Simulation summary

reaction NiCp2* → Ni(Cp)* + (Cp)* on Ni/Si-terminated NiSi(111) precovered with 7.8 Ni per nm², 1.54 nm² cell / harmonic transition-state theory on r2SCAN+rVV10//rev-vdW-DF2 (remark: the same calculation in rev-vdW-DF2 missed its lab check on clean surfaces' barriers; may be too fast, as any rise to the separated fragments isn't counted) / log10 of the reactive sticking coefficient at 300 °C: 0.0
transfer of one hydrogen atom from HCHO* to the surface, leaving HCO*, on Ir(111) initially covered with 1.9 Cp rings/nm², 1.61 nm² cell / harmonic transition-state theory on r2SCAN+rVV10//rev-vdW-DF2 (remark: the same calculation in rev-vdW-DF2 missed its lab check on clean surfaces' barriers; the layer has a lower arrangement that the search missed; any barrier to entering the layer is left out; the saddle is mainly another motion than the bond's breaking) / log10(reaction probability per collision from the gas) at 300 °C, site blocking by the layer ignored: 0.0
surface reaction CpAl(CH3CH(CH2)CH3)2(ads) → CpAl(CH3CH(CH2)CH3)(ads) + CH3CH(CH2)CH3(ads) on Al/Ru-terminated RuAl(110) / harmonic transition-state theory on RPBE//rev-vdW-DF2 (remark: the barrier may be too low, as DFT didn't follow the whole path) / log10 of the reactive sticking coefficient at 300 °C: -7.0
CH3OH* decomposition to CH2OH* + H* over Rh(211) in the presence of coadsorbed ethylcyclopentadienyl (EtCp) at 1.7 nm⁻², 1.78 nm² cell / harmonic transition-state theory on r2SCAN+rVV10//rev-vdW-DF2 (remark: the same calculation in rev-vdW-DF2 missed its lab check on clean surfaces' barriers; any barrier to entering the layer is left out; the slab's lower magnetic state isn't used) / log10(reaction probability per collision from the gas) at 300 °C, site blocking by the layer ignored: -0.2